r2SCAN molecular dynamics gives the recoil ejection of Hf from the surface of reconstructed clean m-HfO2(001) surface (kick 50° from the outward normal at a random open azimuth to the Hf atom, which has 5 Hf-O bonds to the surface and lies 0.92 Å below the highest atom, 1.06 nm² cell at 0 K, one trajectory after a recoil of 41.04 eV, the departing fragment being the kicked atoms with any ligands that hung on them, less any that have broken away) (remark: may be off, as the trajectory didn't conserve energy well) a restoring force on the departing fragment at 12.3 fs of 2.75 eV/Å, a restoring force on the departing fragment at 25.65 fs of 5.37 eV/Å, a restoring force on the departing fragment at 38.64 fs of 6.75 eV/Å, a restoring force on the departing fragment at 54.2 fs of 2.87 eV/Å, a restoring force on the departing fragment at 71 fs of 3.58 eV/Å and a restoring force on the departing fragment at 90.57 fs of 3.65 eV/Å.